Calculated properties

## pristine (1̄11) facet of m-ZrO₂, C atom (in C12H10Co2O6; bonded to O, C and 2 Co) of reacted dicobalt hexacarbonyl tert-butylacetylene (rearranged), surface concentration Γ = 0.75 nm⁻²
HSE06 ΔSCF on r²SCAN+rVV10 geometries results
remark: not checked against measurements; other products may be lower; less sure, as electrons probably drifted into a level that the hole pulls down
core-level C 1s binding-energy shift (relative to C bonded to O and Co in gaseous CCTBA, a mean over 6 such atoms): -1.80 eV